Simulation summary

With r2SCAN, we obtain for the Mössbauer hyperfine parameters of 193Ir in Zn2IrRh3 in P4/mmm an isomer shift against Ir metal (Ir) of 0.38 mm/s.
With r2SCAN, we obtain for the Mössbauer hyperfine parameters of 193Ir in Ir2Rh3La2B4 in Fmmm an isomer shift against Ir metal (Ir) of -0.04 mm/s.
With r2SCAN, we obtain for the 193Ir Mössbauer spectrum of Mg3IrBi in Pmma an isomer shift against Ir metal (Ir) of 0.36 mm/s.
Calculations on the Mössbauer hyperfine parameters of 193Ir in IrPdTeO6 in P-31c with r2SCAN yield an isomer shift against Ir metal (Ir) of -0.98 mm/s.
With r2SCAN, we obtain for the Mössbauer hyperfine parameters of 193Ir in GaIrFeNb in F-43m an isomer shift against Ir metal (Ir) of 0.74 mm/s.
Calculations on the Mössbauer hyperfine parameters of 193Ir in ZnIrNb in Cmcm with r2SCAN yield an isomer shift against Ir metal (Ir) of 1.65 mm/s.
With r2SCAN, we obtain for the Mössbauer hyperfine parameters of 193Ir in Sn4Pt3IrSc2 in P-4m2 an isomer shift against Ir metal (Ir) of -0.95 mm/s.
With r2SCAN, we obtain for the Mössbauer hyperfine parameters of 193Ir in Sn5IrBa in P4/mmm an isomer shift against Ir metal (Ir) of -0.97 mm/s.
Calculations on the 193Ir Mössbauer spectrum of Cr8Ir in I4/mmm with r2SCAN yield an isomer shift against Ir metal (Ir) of 0.95 mm/s.
Calculations on the Mössbauer hyperfine parameters of 193Ir in IrNiF6 in P-31c with r2SCAN yield an isomer shift against Ir metal (Ir) of -1.88 mm/s.
With r2SCAN, we obtain for the 193Ir Mössbauer spectrum of Ti2MoIr in Fm-3m an isomer shift against Ir metal (Ir) of 1.67 mm/s and a quadrupole splitting (Ir) of 0.00 mm/s.
With r2SCAN, we obtain for the 193Ir Mössbauer spectrum of ZrTiMnIr in F-43m an isomer shift against Ir metal (Ir) of 1.96 mm/s and a quadrupole splitting (Ir) of 0.00 mm/s.
Calculations on the 193Ir Mössbauer spectrum of Ir2Ga2Si in P-3m1 with r2SCAN yield an isomer shift against Ir metal (Ir) of -0.10 mm/s.
With r2SCAN, we obtain for the Mössbauer hyperfine parameters of 193Ir in Pt6IrRh in P4/mmm an isomer shift against Ir metal (Ir) of -0.70 mm/s.
Calculations on the 193Ir Mössbauer spectrum of Hf4Co3Ir in R-3m with r2SCAN yield an isomer shift against Ir metal (Ir) of 2.02 mm/s.
Calculations on the Mössbauer hyperfine parameters of 193Ir in IrRh3V12 in Pmmm with r2SCAN yield an isomer shift against Ir metal (Ir) of 2.44 mm/s.
Calculations on the 193Ir Mössbauer spectrum of Sc2Ir3Ga in P63/mmc with r2SCAN yield an isomer shift against Ir metal (Ir) of 0.65 mm/s.
With r2SCAN, we obtain for the Mössbauer hyperfine parameters of 193Ir in GaPtIrMn in I-4m2 an isomer shift against Ir metal (Ir) of -0.57 mm/s.
Calculations on the Mössbauer hyperfine parameters of 193Ir in Al3PtIrNiZr3 in P-6 with r2SCAN yield an isomer shift against Ir metal (Ir) of 1.99 mm/s.
Calculations on the Mössbauer hyperfine parameters of 193Ir in Ir2Rh3Y2B4 in Fmmm with r2SCAN yield an isomer shift against Ir metal (Ir) of 0.94 mm/s.
With r2SCAN, we obtain for the Mössbauer hyperfine parameters of 193Ir in Zn6IrRh5 in Cmmm an isomer shift against Ir metal (Ir) of -1.01 mm/s.
Calculations on the 193Ir Mössbauer spectrum of Ir2AgGa2 in P4/mbm with r2SCAN yield an isomer shift against Ir metal (Ir) of -0.66 mm/s.
With r2SCAN, we obtain for the 193Ir Mössbauer spectrum of RbUIrO6 in Imma an isomer shift against Ir metal (Ir) of 0.06 mm/s.
Calculations on the Mössbauer hyperfine parameters of 193Ir in IrPdSe6 in P-1 with r2SCAN+rVV10 yield an isomer shift against Ir metal (Ir) of -0.59 mm/s.
Calculations on the 193Ir Mössbauer spectrum of CaIrGaAl in C2/m with r2SCAN yield an isomer shift against Ir metal (Ir) of 1.09 mm/s.
With r2SCAN, we obtain for the Mössbauer hyperfine parameters of 193Ir in AgGeIrO6 in C2/c an isomer shift against Ir metal (Ir) of 0.83 mm/s.
With r2SCAN+rVV10, we obtain for the 193Ir Mössbauer spectrum of Ag2IrF8 in C2/m an isomer shift against Ir metal (Ir) of -0.74 mm/s.
Calculations on the Mössbauer hyperfine parameters of 193Ir in Sn10Ir4Pr5 in P4/mbm with r2SCAN yield an isomer shift against Ir metal (Ir) of -0.60 mm/s.
Calculations on the Mössbauer hyperfine parameters of 193Ir in IrMo2B2 in Immm with r2SCAN yield an isomer shift against Ir metal (Ir) of 0.74 mm/s.
With r2SCAN, we obtain for the Mössbauer hyperfine parameters of 193Ir in AlHfIr2 in P4/mmm an isomer shift against Ir metal (Ir) of 0.49 mm/s.
Calculations on the 193Ir Mössbauer spectrum of Rb2AgIrCl6 in Fm-3m with r2SCAN+rVV10 yield an isomer shift against Ir metal (Ir) of -2.15 mm/s and a quadrupole splitting (Ir) of 0.00 mm/s.
With r2SCAN, we obtain for the Mössbauer hyperfine parameters of 193Ir in Ga2PdIrLa in P4/nmm an isomer shift against Ir metal (Ir) of 0.91 mm/s.